Simulation summary

an O vacancy near the interface of monoclinic HfO2(001) on amorphous SiO2, 0.5 Å into the monoclinic HfO2 from interface 2, at a site bonded to 2 Hf + 1 Si by HSE06 hybrid DFT (remark: one site in one model; includes a wider rearrangement of the stack; this method missed its lab check; includes rebonding) => vertical +1→0 transition level above the VBM of monoclinic HfO2 5.37 eV, Franck-Condon relaxation energy in charge state 0 after the vertical transition from +1 2.03 eV, vertical 0→+1 transition level above the VBM of monoclinic HfO2 1.34 eV, Franck-Condon relaxation energy in charge state +1 after the vertical transition from 0 2.00 eV, mass-weighted displacement ΔQ between charge states +1 and 0 19.3 amu^½ Å